Computed values

We ran HSE06 on r2SCAN geometries on an O atom (bonded to 1 In, 1 Ga and 2 Zn at 1.89 to 2.19 Å) in InGaZnO₄ quenched into the amorphous state at 3 K ps⁻¹ (non-defective cell, melt-quench realization 7) (remark: such values missed their lab check; a learned potential made the glass) and found that its ¹⁷O NMR quadrupolar coupling parameter C_Q is 3.04 MHz.